First-principles data

| Compound | Method | Ta-C bond length in the transition state (breaking bond) [Å] | Absolute value of the transition-state imaginary frequency, frozen slab [cm⁻¹] | q_ads(TS), net Bader charge [e] | Zero-point vibrational energy correction to the forward reaction barrier [eV] |
|---|---|---|---|---|---|
| dissociation of adsorbed Ta(C2H4)Br4 into adsorbed TaBr4 and C2H4 on the Al-terminated Al3Ta(110) surface | rev-vdW-DF2 | 2.56 | 127 | -1.61 | 0.03 |